First-principles data

SCAN+rVV10 predicts that Au₂SnGeTe₄ in Fmm2, orthorhombic (remark: doubtful: it includes the strain energy of another functional's geometry) has a formation energy of 0.0 eV/atom.
PET-OMAD-S (machine-learned potential) predicts that Al6P2AsSb3 in P3m1 has a lowest optical phonon at the zone centre (negative if imaginary) of 35.48 cm⁻¹.
r²SCAN+SOC gives La₃YAl₈ in P3m1, trigonal a formation energy of -0.5 eV/atom.
PET-OMat-S (machine-learned potential) predicts that Sr₂Pt₃Cu in R3̄m, rhombohedral has a highest zone-centre vibration of the computed cell of 187.2 cm⁻¹.